Calculated properties

- the first intermediate in the aqueous cleavage of the Si-O bond of SiF3-OSiH3 (a cluster model of SiO2) by water, 6 further explicit waters, in pure water, associative path; at this point: adduct: B3LYP-D4/C-PCM Si–O distance to the leaving group 1.660 angstrom
- In-Zn-O in the amorphous phase (In:Zn at. ratio 1:3), O atom (bonded to 2 In and 2 Zn; 3.70 Å from the defect) at an O vacancy (charge 0; the missing O was bonded to 2 In and 1 Zn; nearest metals In at 2.0 Å, In at 2.1 Å, Zn at 2.6 Å, Zn at 2.8 Å and Zn at 3.4 Å): r2SCAN (remark: such values missed their lab check; a learned potential made the glass; it may ionize in a larger cell) C_Q (e²qQ/h) of ¹⁷O 1.55 MHz, EFG tensor asymmetry 0.39
- Zn_Hf defect near the interface between amorphous HfO2 and the amorphous In3GaZn2O8 beneath it, interface 1, depth 0.1 Å into a-In3GaZn2O8, 6 oxygen neighbors: HSE06 (remark: one site in one model; a metastable level; the glass itself may hold the carrier; involves a charge at which the stack's own anions bond to each other; this method missed its lab check; includes rebonding) offset ΔQ of the potential energy minima in the configuration coordinate diagram, 0/-1 13.2 amu^½ Å
- short-circuited capacitor of tetragonal P4mm BaTiO3 (001) between a SrO-terminated SrRuO3(001) bottom electrode and an Al(001) top electrode, 17 cation planes thick, ending in TiO2, cubic perovskite SrRuO3 and fcc Al strained to fit the film, abrupt single-domain model, polarized away from the top interface, at the interface that the polarization points away from: r2SCAN+rVV10 (remark: not checked against measurements; an electrode reconstructed) out-of-plane separation Δz between the film's outermost cations and the electrode's terminating plane 2.13 angstrom, buckling of the interfacial electrode plane 0.01 angstrom, areal Bader charge density of the nearer half of the electrode 6.36 e/nm², mean QTAIM charge of the outermost O atoms in the film -1.47 e, greatest out-of-plane protrusion of the film's O atoms past its interfacial cation layer 0.26 angstrom
- gas-phase oxidative addition of CH4 to Rh(Me-amd)(CO)2 to give RhH(Me-amd)(CH3)(CO)2, Me-amd: N,N'-dimethylacetamidinate: ωB97M-V//ωB97X-D3(BJ) (remark: this method missed its lab check on activation energies) 298 K activation enthalpy for the singlet channel measured from the separated-reactant asymptote 160.2 kJ mol⁻¹
- amorphous Ta2O5 with 4.7 OH per nm², surface O atom (bonded to 2 Ta; 1.9 Å below the adsorbate-free surface's top heavy atom) beside the adsorbed product of the step O-H* + TaCl5 → O-TaCl4* + HCl, coverage 0.79 per nm²: r2SCAN ΔSCF on r2SCAN+rVV10 geometries (remark: its lab check passed, but had no case like this; one small patch, and a learned potential made the glass; the surface is metastable, as it has a lower form; the product may have lower forms) O 1s BE (vs. E_vac of the adsorbate-free surface, one-point calibration to experiment) 534.66 eV, O 1s binding energy shift relative to the substrate peak -0.57 eV, initial-state contribution to the O 1s core-level shift relative to the substrate peak -0.55 eV, ΔBE_final(O 1s) vs. substrate peak -0.02 eV
- cubic yttrium(III) oxide, (Ca(Y)–Ge(Y)) defect complex, charge +2, spin 1, on the Y site with 6 O at a mean 2.28 Å and the Y site with 6 O at a mean 2.28 Å, about C1 symmetry, nucleus: Ge with 4 O at 1.78 to 1.80 Å, part of the defect, 2.91 Å from the atom with the most spin: DD-PBE0 on HSE06 geometries CQ(⁷³Ge) 12.9 MHz, spin density integrated over the atom's Voronoi cell -0.007 electrons
- zinc-blende gallium(III) antimonide [F-43m], O(Sb) defect, net spin moment: 1 μB for charge 0, 0 μB for charge -1, metastable defect configuration for charge -1: r2SCAN (remark: one charge is never the lowest (negative U); such energies were too low in their lab check) vertical excitation energy from the defect level to the CBM, initial charge state -1 0.34 eV, vertical emission energy for radiative hole capture at charge state -1 0.08 eV
- α-cristobalite SiO2(101) with 4.9 single silanols per nm², band of the bend of OH bonded to Hf (one mode per cell) at the reacting site after the step Hf-O-H* + ZnEt2 → Hf-O-ZnEt* + C2H6 (earlier: HfCl4 binds at O-H and loses Cl as HCl, then H2O replaces the grafted group's Cl with OH, releasing HCl (three times)), 1.6 nm² cell: rev-vdW-DF2 (remark: not checked against measurements; the product may have lower forms; less sure, as it couples to atoms that were held) absolute IR intensity A per cell (E-field perpendicular to the surface) 18 km/mol
- vapor-phase SiF2 insertion into a bond of Ta(CH3)3Cl2 producing Ta(SiClF2)(CH3)3Cl: CCSD(T)//ωB97X-D3(BJ) (remark: the same calculation in ωB97M-V missed its lab check on transition metals' reaction enthalpies) ΔrH(298 K) -69.8 kJ mol⁻¹
- the reaction Co(iPr-dad)2(g) + Si2H6(g) → CoSi2(s) + 4 CH3CCH(g) + 4 HCN(g) + 9 H2(g), iPr-dad: 1,4-diisopropyl-1,4-diazabutadiene: ωB97M(2) with measured sublimation enthalpies and rev-vdW-DF2's formation energy of the solid (remark: the same calculation in ωB97M-V missed its lab check) enthalpy of reaction at 298 K 11.69 eV
- Ru(dmbd)(CO)3* → Ru(CO)3* + dmbd* over Ru(10-15), dmbd being 2,3-dimethylbutadiene, dmbd: 2,3-dimethylbutadiene: rev-vdW-DF2 (remark: this method puts whole depositions too far uphill) energy of reaction with all species adsorbed separately -0.94 eV